Simulation summary

We ran r2SCAN+rVV10 on Ge₃Te₄ (space group No. 12) and found that its formation energy is 0.01 eV/atom.
We ran r²SCAN on Ca3RhZn (space group Pmmn) and found that its permittivity at 633 nm (ε1) is -4.8 and its permittivity at 633 nm (ε2) is 11.
When PbBa₄SbO₈ (space group No. 65) is calculated with r²SCAN, the states at Fermi level with spin-orbit coupling is 0.19 per eV per atom.
When MgNaKTe₂ (space group No. 119) is calculated with r2SCAN+rVV10, the electron density of states mass is 0.23 m_e, the effective density of conduction states at 300 K is 2.8e+18 per cm³, the distance to the next conduction band is 0.77 eV, the hole mass is 0.79 m_e, the hole density of states mass is 2.4 m_e and the effective density of valence states at 300 K is 9.4e+19 per cm³.
When La5GaTe8 (space group I-4) is calculated with HSE06, the computed band gap is 1.41 eV.
When Mn₇P₆O₂₄ (space group No. 2) is calculated with r2SCAN+U shifted to the HSE06 gap, the refractive index at 589 nm (at 39° from b) is 1.81, the refractive index at 589 nm (at 26° from a) is 2.10 and the refractive index at 589 nm (at 20° from c) is 2.43.
We ran r2SCAN+rVV10 on (C4H6O2N2)(C2H2O4)·2H2O (space group P-1) and found that its elastic constant (C44) is 11.1 GPa, its elastic constant (C55) is 9.8 GPa, its elastic constant (C66) is 5.6 GPa, its elastic constant (C14) is -7.0 GPa, its elastic constant (C15) is -2.3 GPa and its elastic constant (C16) is 5.5 GPa.
When Zn₄Pd₅Zr (space group No. 123) is calculated with r²SCAN, the mean Bader charge (Zr) is 1.41 e, the mean Bader charge (Pd) is -0.65 e and the mean Bader charge (Zn) is 0.46 e.
When AmGeP₂O₈ (space group No. 12) is calculated with r2SCAN shifted to the HSE06 gap, the computed onset above band gap is 0.42 eV, the onset of direct absorption at 10 per μm is 4.12 eV, the direct absorption at 589 nm is 1.1 per μm and the efficiency of an ideal solar cell 0.5 μm thick by direct absorption is 20.5 %.
We ran HSE06 on ordered CuTe₀.₂₅Se₀.₅S₀.₂₅ (space group No. 82) and found that its computed band gap is 0.00 eV.
We ran r²SCAN on Zn₃V₁₂Ge (space group No. 47) and found that its largest spin moment within a sphere is 1.23 μB.
We ran r²SCAN on PtZr₆C₄ (space group No. 63) and found that its states at Fermi level with spin-orbit coupling is 0.29 per eV per atom and its cohesive energy with spin-orbit coupling is 7.29 eV/atom.
When C₄H₁₄N₂O₆S₂Zn (space group No. 15) is calculated with r2SCAN+rVV10, the elastic constant (C11) is 30.4 GPa, the elastic constant (C12) is 21.2 GPa, the elastic constant (C13) is 17.7 GPa, the elastic constant (C22) is 37.1 GPa, the elastic constant (C23) is 27.9 GPa and the elastic constant (C33) is 39.0 GPa.
We ran r²SCAN on GaNbTa₂ (space group No. 123) and found that its mean interband ε2 from 800 to 2500 nm is 40.
We ran r2SCAN+rVV10 on SnBiCsTe₃ (space group No. 11) and found that its volume is 40.9 Å³/atom.
When Co5Se8 (space group F-43m) is calculated with r²SCAN, the log moment slope with log volume is 1.99 and the hydrostatic bulk modulus is 69.4 GPa.